1. Nb2SiS (#44), with the lattice vectors of Nb2GeS: revTPSS Fermi velocity averaged over the Fermi surface 3.199 10⁵ m/s